{"formula": "CsRb6Na5O12", "sg": "Pmm2", "xc": "PBEsol", "remark": "doubtful: the cell and its end members may not have kept one structure", "mixing energy relative to CsRbO2 and RbNaO2 in the Pmmn structure [meV atom⁻¹]": 20.55}